formula & space group & system & method & E$_{vac}$ − E$_{VBM}$ [eV] \\
\hline
(11$\bar{2}$0)-oriented InGaAlSb$_3$ surface & P3m1 & d$_{slab}$ = 8.9 Å & PBEsol & 4.69 \\